We ran r2SCAN on BaSc3(BO3)4 [#155] and found that its mean Bader basin volume (Ba) is 22.3 Å³, its mean Bader basin volume (Sc) is 8.5 Å³, its mean Bader basin volume (B) is 1.5 Å³ and its mean Bader basin volume (O) is 14.9 Å³.